DFT results

When electron-impact ion-pair formation from gas-phase YCl3(AsH3) producing YCl3⁻ and AsH3⁺ is calculated with PBE0-D3(BJ)//ωB97X-D3(BJ) (remark: not checked against measurements), the thermodynamic threshold (T = 0 K) is 8.91 eV.
When the gas-phase electron-impact dissociative ionization B(PH3) + e⁻ → PH3⁺ + B + 2e⁻ is calculated with CCSD(T)//ωB97X-D3(BJ) (remark: not checked against measurements; a ground state's spin is unsure), the thermodynamic threshold (T = 0 K) is 10.19 eV.
When the dissociation of an isolated SbH2(NH2) molecule into SbH(NH2) and H⁻ upon capture of a free electron is calculated with r²SCAN-D4//ωB97X-D3(BJ) (remark: not checked against measurements), the thermodynamic threshold (T = 0 K) is 1.92 eV.
When electron-impact ion-pair formation from gas-phase W(CO)(NO) producing W(NO)⁻ and CO⁺ is calculated with r²SCAN-D4//ωB97X-D3(BJ) (remark: not checked against measurements; a ground state's spin is unsure), the thermodynamic threshold (T = 0 K) is 14.30 eV.
When the gas-phase electron–GeOI2 collision process yielding the GeI2⁺ fragment ion, a neutral O atom and 2 free electrons is calculated with CCSD(T)//ωB97X-D3(BJ) (remark: not checked against measurements), the thermodynamic threshold (T = 0 K) is 12.60 eV.
We ran B2GP-PLYP-D3(BJ)//ωB97X-D3(BJ) on the gas-phase dissociative electron attachment e⁻ + AlBr3(SMe2) → AlBr2(SMe2) + Br⁻ (remark: not checked against measurements) and found that its thermodynamic threshold (T = 0 K) is 1.25 eV.
When the gas-phase dissociative electron attachment e⁻ + AlH3(NMe3) → AlH2(NMe3)⁻ + H is calculated with ωB97M-V//ωB97X-D3(BJ) (remark: not checked against measurements), the thermodynamic threshold (T = 0 K) is 3.51 eV.
We ran r²SCAN-D4//ωB97X-D3(BJ) on the InH + O⁺ + 2e⁻ channel in the electron ionization of gas-phase In(O)H (remark: not checked against measurements) and found that its thermodynamic threshold (T = 0 K) is 17.27 eV.
When the gas-phase electron–GeHF2 collision process yielding the GeHF⁺ fragment ion, a neutral F atom and 2 free electrons is calculated with B2GP-PLYP-D3(BJ)//ωB97X-D3(BJ) (remark: not checked against measurements), the thermodynamic threshold (T = 0 K) is 13.54 eV.
When the gas-phase DEA channel As(CF3)2 + e⁻ → As(CF3)⁻ + CF3 is calculated with ωB97M-V//ωB97X-D3(BJ) (remark: not checked against measurements), the thermodynamic threshold (T = 0 K) is 0.76 eV.
We ran B2GP-PLYP-D3(BJ)//ωB97X-D3(BJ) on the gas-phase dissociative electron attachment e⁻ + GeMe3(NEt2) → GeMe3⁻ + NEt2 (remark: not checked against measurements) and found that its thermodynamic threshold (T = 0 K) is 2.08 eV.
We ran B2GP-PLYP-D3(BJ)//ωB97X-D3(BJ) on the F⁻ + SbOF⁺ ion-pair channel of gas-phase SbOF2 under electron impact (remark: not checked against measurements) and found that its thermodynamic threshold (T = 0 K) is 9.94 eV.
We ran ωB97M-V//ωB97X-D3(BJ) on the gas-phase dissociative electron attachment e⁻ + SiMe2(NH2)2 → SiMe2(NH2)⁻ + NH2 (remark: not checked against measurements) and found that its thermodynamic threshold (T = 0 K) is 3.92 eV.
When the gas-phase electron–ZnBrI collision process yielding the ZnI⁺ fragment ion, a neutral Br atom and 2 free electrons is calculated with r²SCAN-D4//ωB97X-D3(BJ) (remark: not checked against measurements), the thermodynamic threshold (T = 0 K) is 12.29 eV.
When the gas-phase dissociative ionization e⁻ + SnCl2(OtBu) → SnCl(OtBu) + Cl⁺ + 2 e⁻ is calculated with ωB97M-V//ωB97X-D3(BJ) (remark: not checked against measurements), the thermodynamic threshold (T = 0 K) is 14.84 eV.
When the gas-phase electron–GeCl3(OH) collision process yielding the GeCl2(OH)⁺ fragment ion, a neutral Cl atom and 2 free electrons is calculated with r²SCAN-D4//ωB97X-D3(BJ) (remark: not checked against measurements), the thermodynamic threshold (T = 0 K) is 12.13 eV.
We ran PBE0-D3(BJ)//ωB97X-D3(BJ) on the gas-phase EI fragmentation pathway CH3CHF2 + e⁻ → [CHF2]⁺ + CH3 + 2e⁻ (parent molecule: 1,1-difluoroethane) and found that its thermodynamic threshold (T = 0 K) is 12.76 eV.
We ran B2GP-PLYP-D3(BJ)//ωB97X-D3(BJ) on Au–S bond cleavage on electron attachment to gas-phase AuS giving S⁻ and neutral Au (remark: not checked against measurements; includes a large, rough spin-orbit shift) and found that its thermodynamic threshold (T = 0 K) is 0.65 eV.
When the gas-phase dissociative electron attachment e⁻ + SiH2(NHtBu) → SiH(NHtBu) + H⁻ is calculated with r²SCAN-D4//ωB97X-D3(BJ) (remark: not checked against measurements), the thermodynamic threshold (T = 0 K) is 1.67 eV.
We ran ωB97M-V//ωB97X-D3(BJ) on the Cl⁻ + MoHCl2⁺ ion-pair channel of gas-phase MoHCl3 under electron impact (remark: not checked against measurements) and found that its thermodynamic threshold (T = 0 K) is 9.07 eV.
We ran r²SCAN-D4//ωB97X-D3(BJ) on the F⁻ + SiClI⁺ ion-pair channel of gas-phase SiFClI under electron impact (remark: not checked against measurements) and found that its thermodynamic threshold (T = 0 K) is 10.47 eV.
When the gas-phase dissociative ionization e⁻ + Hf(OMe)3 → Hf(OMe)2⁺ + OCH3 + 2 e⁻ is calculated with CCSD(T)//ωB97X-D3(BJ) (remark: not checked against measurements), the thermodynamic threshold (T = 0 K) is 11.16 eV.
When the gas-phase dissociative electron attachment e⁻ + NbH5 → NbH4 + H⁻ is calculated with ωB97M-V//ωB97X-D3(BJ) (remark: not checked against measurements), the thermodynamic threshold (T = 0 K) is 1.56 eV.
We ran r²SCAN-D4//ωB97X-D3(BJ) on the gas-phase ion-pair formation e⁻ + Si(CH2Ph)Cl3 → SiCl3⁻ + CH2Ph⁺ + e⁻ (remark: not checked against measurements) and found that its thermodynamic threshold (T = 0 K) is 7.75 eV.